Computed values

- ordered W0.5Mo0.5Ge0.5Si1.5 (Cmcm, No. 63): HSE06 electronic DOS in a window of about ±0.4 eV centered on the Fermi energy 0.070 states/eV per atom
- Sc2S (P4/nmm), neutral Sc vacancy (5-fold site), 24-atom cell, S-rich: r2SCAN+D3(BJ) energy of formation -0.13 eV
- Li2N2Ti (P-3m1, No. 164): rev-vdW-DF2 (remark: doubtful: it includes the strain energy of another functional's geometry) ΔE_f -1.23 eV per atom
- LaY4Al2 (R-3m), (11-20) surface, 8.0 Å film: r2SCAN+SOC E_vac − E_F 3.41 eV
- BiMoO4 (Pnc2, No. 30), (010) surface plane, 5.4 Å film: r2SCAN average nearest-neighbour interatomic distance 1.903 Å, extent of the slab's atomic coordinates along the surface normal 4.558 Å, min. internuclear distance 1.759 Å
- YRhAu2 (P4/mmm), Hf substituting for Y, 1 in 8: HISS electronic DOS in a window of about ±0.4 eV centered on the Fermi energy 0.186 states/eV per atom
- AgBO2 (C2/c), (001) surface, 5.7 Å film: HSE12 ionization energy 7.77 eV
- Mo2C (Pnnm), neutral O interstitial, 24-atom cell: r2SCAN (remark: doubtful: the average over energy may be far from the value at the Fermi level itself, and can even change the other way) electronic DOS in a window of about ±0.4 eV centered on the Fermi energy 0.516 states/eV per atom